formula & case & method & remark & harmonic wavenumber (intensity-weighted mean) [cm-1] \\
\hline
α-cristobalite SiO2(101) with 4.9 single silanols per nm² & band of the bend of OH bonded to Si (mixed with the motion of the slab's own bonds; Si-O stretch of OH bonded to Si; the higher in wavenumber of 2 such; 3 modes per cell) at the reacting site before the step O-H* + HfCl4 → O-HfCl3* + HCl, 1.6 nm² cell & rev-vdW-DF2 & such values missed their lab check in r2SCAN+rVV10 & 976 \\
clean Si(001)-(2×1) surface & band of the antisymmetric C-H stretch of CH3 bonded to Si (2 modes per cell) at the reacting site after the step SiH3CH3(g) → SiH2CH3* + H* (at the two atoms of one dimer (bare Si and bare Si)), 2.4 nm² surface cell & PBEsol & the product may have lower forms & 3041 \\